Simulation summary

[r²SCAN] Sr₂TaNbF₁₄ (Pm): Ta–neighbour distance averaged over the 7 closest atoms = 1.960 Å, Nb–neighbour distance averaged over the 7 closest atoms = 1.960 Å